Calculated properties

orthorhombic PuBr$_3$ (Cmcm), isolated sheet, 2-layer-thick film
functional: rVV10
net magnetization: 1.25 Bohr magnetons per atom